First-principles data

r²SCAN+rVV10 with HSE06 band edges predicts that hexagonal Nb$_5$N$_6$(10-10) on cubic Si(100) (remark: this method failed a lab check: a barrier's change between two metals on one substrate) has an electron Schottky barrier of 0.47 eV and a hole Schottky barrier of 0.65 eV.
r²SCAN+rVV10 with HSE06 band edges gives Fe(110)/CaF$_2$(110) (fluorite structure) an electron Schottky barrier of 3.84 eV.
r²SCAN with HSE06 band edges predicts that the Si(111)/TaSi$_2$ interface, with Pt segregated at the interface (remark: this method failed its lab check) has an electron Schottky barrier of 0.73 eV and a hole Schottky barrier of 0.39 eV.
r²SCAN with HSE06 band edges gives VNi2 on 4H-SiC(0001) (remark: this method failed its lab check) an electron Schottky barrier of 1.42 eV and a hole Schottky barrier of 1.72 eV.
r²SCAN+rVV10 with HSE06 band edges gives Cmcm ScGe(010) on P212121 BeO2H2(011) (remark: this method failed a lab check: a barrier's change between two metals on one substrate) an electron Schottky barrier of 1.59 eV and a hole Schottky barrier of 6.01 eV.
r²SCAN with hybrid band edges predicts that amorphous Ta1O1.82N0.45 on 4H-SiC (remark: a learned potential made the glass; this method failed a lab check: barrier for electrons) has an electron tunneling barrier of -0.05 eV.
r²SCAN with hybrid band edges gives the amorphous Al$_2$Zn$_2$O$_5$/monolayer MoS$_2$ heterojunction (remark: a learned potential made the glass; this method failed its lab check) an electron tunneling barrier of 1.487 eV and a hole tunneling barrier of 1.724 eV.
r²SCAN+rVV10 with HSE06 band edges gives P63/mmc Zn(0001) on P63mc InN(0001)A (remark: this method failed a lab check: a barrier's change between two metals on one substrate) an electron Schottky barrier of -0.66 eV and a hole Schottky barrier of 1.35 eV.